Within PBE0-D3(BJ), the gas-phase reaction CdCl2 → CdCl + Cl is found to have a length of the Cd-Cl bond to the dissociating ligand before dissociation of 2.262 Å, a cumulative Wiberg-Mayer bond order of the leaving ligand to the remaining fragment of 0.51, a reciprocal of the compliance constant of the bond that breaks of 232 N/m, a total Bader charge of the departing ligand in the reactant complex of -0.54 e and a vertical bond dissociation energy, electronic energy only of 385 kJ mol⁻¹.

Within PBE0-D3(BJ), the gas-phase reaction CdCl → Cd + Cl is found to have a length of the Cd-Cl bond to the dissociating ligand before dissociation of 2.355 Å, a cumulative Wiberg-Mayer bond order of the leaving ligand to the remaining fragment of 0.49, a reciprocal of the compliance constant of the bond that breaks of 157 N/m, a total Bader charge of the departing ligand in the reactant complex of -0.58 e and a vertical bond dissociation energy, electronic energy only of 201 kJ mol⁻¹.